- zirconium(IV) oxide (P4_2/nmc), (101)-oriented surface, tetragonal structure, 17.8 Å slab, relaxed in the 1×1 cell, cut between atomic planes 1.17 Å apart, with O outermost on both sides: r2SCAN (remark: may be a surface state) depth of the highest filled level below the vacuum level 7.06 eV